Simulation summary

Within PET-OMat-S+D3(BJ) (machine-learned potential), Br substituting for S (site 1 of 3) in HfSn2S6 [P-3m1] (1 in 24) is found to have a substitutional energy of -0.1 eV. Rh<sub>2</sub>ZrSc [Fm-3m] was studied in rev-vdW-DF2, where its calculated band gap E<sub>g</sub> equals 0.0 eV. Within DFT (LDA), Sc<sub>3</sub>SiSe<sub>2</sub> [C2/c] is found to have a density of states within about 0.4 eV of the Fermi energy of 0.340 states/eV per atom. Within HSEsol+SOC, the (110) AgAuZr<sub>2</sub> surface [P4/mmm] (6.5 Å slab) is found to have a vacuum work function of 3.8 eV. CaLi<sub>2</sub>Br<sub>4</sub> [C2/m] was studied in DFT-HSE06, where its calculated band gap E<sub>g</sub> equals 5.9 eV. Within DFT-r2SCAN, MnReAl [I4mm] is found to have a density of 11.63 g/cm3, an average nearest-neighbor distance of 2.496 angstrom, an average distance from Mn to its 8 nearest neighbors of 2.502 angstrom and an average distance from Re to its 8 nearest neighbors of 2.573 angstrom. Within BLYP, a neutral S vacancy (6-fold site) in BaCdS2 [Pnma] (32-atom cell) is found to have a calculated widest gap in the density of states around E<sub>F</sub> of 1.395 eV and a calculated HOMO-LUMO gap of 1.395 eV. Within rSCAN, Zr incorporated on the Pt sublattice in half-Heusler PtTiGe (sublattice concentration 1/8) (remark: doubtful: it includes the strain energy of another functional's geometry) is found to have a substitutional energy of 5.6 eV. Within DFT-HSE06, N incorporated on the O sublattice (next to 6 Ca) in MgCa<sub>3</sub>O<sub>4</sub> [P4/mmm] (sublattice concentration 1/16) is found to have a calculated widest gap in the density of states around E<sub>F</sub> of 2.631 eV, a calculated HOMO-LUMO gap of 2.163 eV, a net spin magnetization integrated over the cell of 1 Bohr magnetons and a maximum spin magnetic moment on a single atom of 0.541 Bohr magnetons. Within DFT-PBEsol, Ru incorporated on the Fe sublattice in NiPtFe<sub>2</sub>N [P4/mmm] (sublattice concentration 1/12) is found to have a substitutional energy of 1.2 eV. Hf<sub>3</sub>Mn<sub>2</sub>S<sub>8</sub> [C2/m] was studied in PBEsol+DMFT, where its largest lasting magnetic moment of any d shell in the paramagnetic regime equals 4.761 Bohr magnetons and its largest unscreened (instantaneous) d-shell local moment equals 4.786 Bohr magnetons. Within DFT (LDA), NiIr<sub>4</sub>Ca<sub>2</sub>P<sub>3</sub> [P-4m2] is found to have a density of states within about 0.4 eV of the Fermi energy of 0.555 states/eV per atom. Within mBEEF, neutral antisite Cu on the Ni sublattice in CuNiYSi<sub>2</sub> [I-4m2] (25-atom simulation cell, with respect to the elemental phases) (remark: doubtful: it includes the strain energy of another functional's geometry) is found to have a defect formation enthalpy ΔH<sub>f</sub> of 0.5 eV. Within DFT-r2SCAN, a neutral Y vacancy (site 2 of 2) in Y2Au2Sn [P42/mnm] (40-atom cell) (remark: doubtful: a label or description may not fit the structure that was computed) is found to have an average outward displacement of the defect's nearest neighbors of 0.002 angstrom and a maximum change in position of a host atom of 0.417 angstrom. Neutral He in an interstitial position in Mo<sub>3</sub>Ta<sub>13</sub> [Amm2] (32-atom simulation cell) was studied in DFT-HSE06, where its density of states within about 0.4 eV of the Fermi energy equals 0.826 states/eV per atom. Within DFT-PBEsol, the (100) surface of RbNa4I5 [C2/m] (13.4 Å film) is found to have a calculated smallest valence-to-conduction band gap at the same k-point of 3.240 eV.